{"compound": "LaIn2O4I", "space_group": "P4/mmm", "method": "HSE06", "formation energy [eV/atom]": -1.8}
{"compound": "TiZr3", "space_group": "Pm-3m", "method": "r²SCAN", "resistivity from phonons at 300 K (in the basal plane) [μΩ cm]": 43.09, "resistivity from phonons at 300 K (along c) [μΩ cm]": 43.37, "electron-phonon coupling constant λ": 1.336, "electrons' mean free path at 300 K [nm]": 1.671}
{"compound": "Ti3Mo3IrAl intermetallic", "space_group": "R3", "method": "r²SCAN", "density of states within about 0.2 eV of the Fermi level [states/eV per atom]": 0.688}
{"compound": "W2SnS3Se3", "space_group": "Cm", "method": "rVV10", "lowest optical phonon at the zone centre (negative if imaginary) [cm⁻¹]": 41.00}
{"compound": "CaMg6Y", "space_group": "P4/mmm", "method": "HSE06", "formation energy [eV/atom]": -0.1}
{"compound": "In2Al2PBi3", "space_group": "P3m1", "method": "PBEsol", "lowest optical phonon at the zone centre (negative if imaginary) [cm⁻¹]": 19.12}
{"compound": "YNi2SiP", "space_group": "Fmm2", "method": "PBEsol", "volume [Å³/atom]": 14}
{"compound": "CuSiPS", "space_group": "R3m", "method": "r²SCAN", "density [g/cm³]": 3.636, "mean distance to the nearest neighbour [Å]": 2.159, "lattice constant a [Å]": 3.671, "lattice constant c [Å]": 18.16, "mean distance from the P site to its 4 nearest neighbours [Å]": 2.292}
{"compound": "W2Re", "space_group": "Cmmm", "method": "BLYP", "remark": "doubtful: it includes the strain energy of another functional's geometry", "formation energy [eV/atom]": 0.1}
{"compound": "Pb2SnSTe2", "space_group": "P3m1", "method": "PBEsol", "shear modulus (Hill average) [GPa]": 27.96, "Young's modulus (Hill average) [GPa]": 70.51, "elastic constant C11 [GPa]": 83.81, "elastic constant C12 [GPa]": 26.96, "elastic constant C13 [GPa]": 37.89}
{"compound": "La2Zn2PSbO2", "space_group": "P4mm", "system": "uniaxial strain ∥ [100]: +3%", "method": "PET-OMAD-S (machine-learned potential)", "energy relative to the unstrained cell [meV/atom]": 4.010, "uniaxial stress, positive in tension [GPa]": 2.230}
{"compound": "PtAu2 intermetallic", "space_group": "Cmcm", "method": "PBEsol", "density of states within about 0.2 eV of the Fermi level [states/eV per atom]": 0.386, "Drude plasma energy (mean over directions) [eV]": 5.755, "resistivity times mean free path, ρλ (mean over directions) [10⁻¹⁶ Ω m²]": 12.12}